{"formula": "Cs₅K₃S₂Se₂", "sg": "#8", "xc": "HSE06", "remark": "doubtful: it includes the strain energy of another functional's geometry", "excess enthalpy over a mechanical mixture of R3̄m Cs₄SSe and R3̄m K₄SSe [meV/atom]": 27.09}